Simulation summary

1. SnSrS2 (P21/m, monoclinic), (010)-oriented surface, 4.1 Å film: GGA-PBEsol electron affinity 2.61 eV
2. HfSeHBr, neutral Se-site vacancy in a sheet, 36-atom cell: HISS (remark: doubtful) ionization potential 5.67 eV
3. Nb2Te3 (P21/m), (010) surface, 8.9 Å film: r2SCAN+D3(BJ)-ATM (remark: doubtful: it includes the strain energy of another functional's geometry) surface energy 0.86 J/m²
4. RhNb3 (Pm-3n, cubic), Sn dopant on a Rh site, 1 in 8: DFT-LDA substitution energy 0.43 eV
5. Ga4Al3P4As3 (R3m), Pb substituting for Al (site 3 of 3), 1 in 9: PBEsol+D3(BJ) (remark: doubtful: the k-mesh, or the interpolation on it, may be too coarse) net spin moment of the cell 0.241 μB, largest spin moment on one atom 0.026 μB
6. Ni6TiGe6 (P6/mmm, hexagonal): GGA-PBEsol net moment 0.06 μB per atom
7. Zn4PdPt3Ba2 (P-4m2, tetragonal), neutral Zn on the Pt site (4-fold site), 30-atom cell, from the pure elements: SevenNet-l3i5 (machine-learned potential) defect formation energy 0.75 eV
8. In4Ir5Fe (P4/mmm, tetragonal), (110)-oriented surface, 8.5 Å film: GGA-PBEsol work function 4.72 eV
9. AuTi4SiN2 (P-6m2, hexagonal), neutral N on the Si site, 32-atom cell, from the pure elements: PET-OMat-S (machine-learned potential) defect formation energy 1.43 eV
10. Cu4Pt5Pd (P2/m, monoclinic): PET-OMat-S (machine-learned potential) transverse speed of sound in a polycrystal 2.059 km/s, elastic Debye temperature 284.2 K
11. Zn2PBr (I-42d), neutral Br vacancy, 32-atom cell: GGA-PBEsol (remark: doubtful) net spin moment of the cell 0.111 μB, largest spin moment on one atom 0.003 μB
12. InCa3O (P63/mmc, hexagonal), (11-20)-oriented surface, 13.7 Å film: HSE calculated band gap 0.00 eV